Compound & Space group & System & Method & Remark & Result \\
\hline
niobium subcarbide & P$\bar{3}$m1 & Mn$_{\mathrm{Nb}}$, 1 in 18 & DFT-PBEsol & - & energy of substitution 1.28 eV \\
AuAgCuIn & P3m1 & - & DFT-PBEsol & - & N(E) within ~0.4 eV of E$_{F}$ 0.282 states/eV per atom \\
BaEu$_{2}$NiO$_{5}$ & Immm & - & DFT-PBEsol & - & N(E) within ~0.2 eV of E$_{F}$ 1.673 states/eV per atom; electron spin polarization in an energy window around E$_{F}$ 94.45 %; max. atomic spin moment m$_{s}$ 6.216 μ_B \\
BaAuZnIn & R3m & (11$\bar{2}$0) slab, 11.4 Å film & DFT-PBEsol & doubtful & N(E) within ~0.2 eV of E$_{F}$ 0.588 states/eV per atom \\
NaCu$_{3}$ZrTe$_{2}$S$_{2}$ & Cmm2 & - & GW (G0W0 from r2SCAN) & - & computed VBM–CBM gap 2.03 eV \\
Ge2As2Te5 & P-3m1 & Sn substituting for Ge, 1 in 8 & DFT-HSE06 & - & computed largest spacing between adjacent energy levels near the Fermi level 0.478 eV; computed occupied-unoccupied gap 0.478 eV \\
ordered In0.25Ga0.25Al0.5Sb & Amm2 & neutral antimony vacancy (site 2 of 6), supercell of 32 atoms & DFT (LDA) & doubtful & total spin magnetic moment of the cell 0.400 μ_B; max. atomic spin moment m$_{s}$ 0.084 μ_B \\
RuCu$_{2}$Al$_{3}$ & P4/mmm & - & r2SCAN+rVV10 & - & V/N 13.0 A^3/atom \\
Ca$_{3}$Ni$_{4}$In$_{4}$ & I$\bar{4}$3m & (001) slab, 7.7 Å film & DFT-HSE06 & - & N(E) within ~0.2 eV of E$_{F}$ 0.462 states/eV per atom \\
manganese disulfide & P$\bar{3}$m1 & isolated sheet, 1 layer & r2SCAN+rVV10 & - & net spin moment 1.00 μB per atom \\
La2CoAlO6 & R-3 & (11-20) surface, 8.0 Å film & DFT-HSE06 & - & valence band maximum below the vacuum level 6.83 eV \\
InGa$_{4}$P$_{4}$Sb & Imm2 & - & HISS & - & computed direct band gap 1.053 eV \\
silver aluminium selenide & R$\bar{3}$m & (11$\bar{2}$0) slab, 5.6 Å film & SCAN & - & valence band maximum below the vacuum level 5.81 eV \\
V2CSn MAX phase & P63/mmc & - & DFT-r2SCAN & - & V/N 13.5 A^3/atom \\
LiH$_{3}$Se$_{2}$O$_{6}$ & Pc & neutral V$_{\mathrm{O}}$ (site 4 of 6), 48-atom cell, from the pure elements & r2SCAN+D4 & - & E$_{form}$ 2.94 eV \\
ScTiGe$_{4}$ & - & (010) slab, about 9 Å thick (on the ordered crystal's own axes) & DFT-HSE06 & - & N(E) within ~0.2 eV of E$_{F}$ 0.467 states/eV per atom \\
FePt4Ni4 & I4/mmm & - & DFT-PBEsol & - & elastic constant C$_{13}$ 199.9 GPa; elastic constant C$_{33}$ 342.1 GPa; elastic constant C$_{44}$ 145.3 GPa; max. atomic spin moment m$_{s}$ 3.008 μ_B; Hill-averaged Poisson ratio 0.315; polycrystalline longitudinal sound velocity 4.987 km s⁻¹ \\
Tl$_{2}$Sn$_{2}$S$_{3}$ & C2/c & Ga$_{\mathrm{Sn}}$, 1 in 8 & PET-OMat-S (machine-learned potential) & - & energy of substitution 0.38 eV \\
CoPtNi2 & I4/mmm & (100) surface, 7.2 Å film & DFT-PBEsol & - & workfunction 5.10 eV \\
K$_{2}$HfPoO$_{6}$ & Fm$\bar{3}$m & Nb$_{\mathrm{Hf}}$, 1 in 4 & DFT-r2SCAN & - & computed largest spacing between adjacent energy levels near the Fermi level 0.953 eV; computed occupied-unoccupied gap 0.000 eV \\
W$_{4}$Mo$_{2}$C$_{3}$ & Cm & (010) slab, 18.0 Å film & DFT-r2SCAN & - & N(E) within ~0.2 eV of E$_{F}$ 0.604 states/eV per atom \\
Ra$_{2}$YOsO$_{6}$ & Fm$\bar{3}$m & S$_{\mathrm{O}}$, 1 in 18 & DFT-PBEsol & not the ground state; doubtful & energy of substitution 3.04 eV \\
Nb$_{6}$MnAl & Pm$\bar{3}$ & Co$_{\mathrm{Mn}}$, 1 in 4 & DFT-PBEsol & - & energy of substitution -0.17 eV \\
ordered Hg$_{0.5}$Zn$_{0.5}$S & - & (100) slab, about 10 Å thick (on the ordered crystal's own axes), with Te for the outermost S & PBEsol+D3 & - & valence band maximum below the vacuum level 5.43 eV \\
K$_{5}$AuI$_{4}$ & I4/mmm & neutral V$_{\mathrm{K}}$ (next to 6 I), 30-atom cell, from the pure elements & SCAN+rVV10 & doubtful: it includes the strain energy of another functional's geometry & E$_{form}$ 4.74 eV \\
Pd$_{7}$ZnSb$_{2}$As$_{2}$ & I4/mmm & (100) slab, 8.0 Å film & DFT-HSE06 & - & workfunction 4.56 eV \\
BaAgSbSe$_{3}$ & P2$_{1}$/m & - & HISS+SOC & - & effective mass of electrons 0.28 m_0 \\
Zr$_{4}$AgZn & P4/mmm & neutral V$_{\mathrm{Zr}}$ (13-fold site), 24-atom cell & DFT-r2SCAN & - & N(E) within ~0.4 eV of E$_{F}$ 0.755 states/eV per atom \\
BaPt$_{4}$B$_{4}$ & I4/m & (001) slab, 5.3 Å film & DFT-PBEsol & - & computed VBM–CBM gap 0.00 eV \\
V8Ga2C3N3 & P-3m1 & Ta substituting for V (next to 3 N), 4.17% Ta & SG4 & - & N(E) within ~0.4 eV of E$_{F}$ 0.618 states/eV per atom \\
RbTlI$_{2}$ & R$\bar{3}$m & (10$\bar{1}$0) slab, 5.8 Å film & DFT-r2SCAN & doubtful: a label or description may not fit the structure that was computed & surface energy 0.17 J/m² \\
CsNaPb$_{2}$Br$_{6}$ & R3 & neutral Na$_{\mathrm{i}}$, 30-atom cell & DFT-HSE06 & - & computed largest spacing between adjacent energy levels near the Fermi level 3.254 eV; computed occupied-unoccupied gap 0.000 eV \\